First-principles data

Crystal	Case	Theory	Distance between the H and C atoms that become bonded in the reaction [Å]	Mayer bond order (MBO) of the H–C bond created during the reaction
reactant complex of the gas-phase protolysis Pt(CH3O)(MeCp)(CH3)2 + CH3OH → Pt(CH3O)2(MeCp)(CH3) + CH4	singlet	ωB97X-D3(BJ)	3.04	0.00
pre-reaction complex of the gas-phase protolysis AlH(CH$_3$)$_2$ + CH$_3$SH → AlH(CH$_3$S)(CH$_3$) + CH$_4$	singlet	ωB97X-D3(BJ)	3.26	0.00